r2SCAN meta-GGA run on amorphous InGaZnO4 (cooled at 3 K/ps), O atom (bonded to 2 In and 2 Ga; 3.01 Å from the defect) at interstitial H (charge -1; as a hydroxyl; nearest metals Ga at 2.4 Å, Zn at 2.4 Å, In at 2.5 Å, In at 2.8 Å and Ga at 3.3 Å) (remark: not checked against measurements; a learned potential made the glass; it may ionize in a larger cell; metals trap two of the electrons, and in HSE06 such forms are almost never as stable as charge +1; includes a lasting rearrangement of the glass; without the cell's charged background, about 0.2 eV higher per unit of positive charge; with the core hole its sign may differ) finished: initial-state contribution to the O 1s binding energy shift from the average over O atoms in the defect-free film = 0.58 eV, initial-state ΔBE(O 1s) vs. the same atom without the defect = -0.13 eV